{"compound": "TiGeO4", "space_group": "P63mc", "method": "DFT (PBEsol)", "remark": "doubtful: the cell and its end members may not have kept one structure", "mixing enthalpy with respect to P63/mmc TiO2 and P63/mmc GeO2 [meV atom⁻¹]": -55.07}